First-principles data

Task: estimate the DFT-LDA result for the tetragonal CuAl$_4$ (110) surface (space group I4/mmm) (8.0-Å-thick slab).
Answer: work function φ 4.57 eV

Q: What does optB88-vdW give for the monoclinic Ca$_2$W$_2$N$_5$ (001) surface (space group C2/m) (11.4-Å-thick slab)?
A: The work function φ is 3.08 eV.

Q: What does HSE06 hybrid DFT give for the (100) surface of Ti3PdAl2 (space group Cmmm) (3.8 Å film)?
A: The work function φ is 3.84 eV.

Task: estimate the HSE06 hybrid DFT result for the tetragonal BaAu$_2$GaAl (100) surface (space group I-4m2) (6.7-Å-thick slab).
Answer: work function φ 3.23 eV

Task: estimate the r2SCAN meta-GGA result for the hexagonal TaWC$_2$ (11-20) surface (space group P-6m2) (7.4-Å-thick slab).
Answer: work function φ 4.45 eV

Q: What does r2SCAN meta-GGA give for the orthorhombic GdFeC$_2$ (010) surface (space group Amm2) (13.5-Å-thick slab)?
A: The work function φ is 4.24 eV.

Task: estimate the HSE06 hybrid DFT result for the tetragonal LaRhPdSi$_2$ (100) surface (space group I-4m2) (4.1-Å-thick slab).
Answer: work function φ 3.77 eV

Q: What does DFT (PBEsol) give for the tetragonal RhCo$_4$Ga$_5$ (110) surface (space group P4/mmm) (6.1-Å-thick slab)?
A: The work function φ is 4.90 eV.

Q: What does SCAN+rVV10 give for the tetragonal YNbSi (100) surface (space group P4/nmm) (13.9-Å-thick slab)?
A: The work function φ is 3.83 eV.

Task: estimate the r2SCAN meta-GGA result for a 2D sheet of monoclinic ZrTaSnSe$_6$ (space group Cm) (2-layer-thick film) (remark: doubtful).
Answer: work function φ 5.38 eV

Task: estimate the HISS result for the (010) surface of HfZrGe2 (space group Pmc21) (10.7 Å film).
Answer: work function φ 3.87 eV

Q: What does HSE12 give for the tetragonal RuIr$_4$ (110) surface (space group I4/m) (17.1-Å-thick slab)?
A: The work function φ is 5.02 eV.

Task: estimate the DFT (PBEsol) result for a (110) film of Fe4CoAl (about 8 Å thick, with In for the outermost Al).
Answer: work function φ 4.68 eV

Task: estimate the N12-SX result for a (100)-oriented film of AgCu$_7$ (thickness of about 7 Å, with substitution of the outermost Ag by Rh).
Answer: work function φ 4.36 eV

Task: estimate the DFT (PBEsol) result for a neutral As vacancy in a sheet of SiAsS (36-atom cell).
Answer: work function φ 4.82 eV

Task: estimate the DFT-LDA result for the (111) surface of L12 TiIr3 (space group Pm-3m) (6.6 Å film).
Answer: work function φ 5.41 eV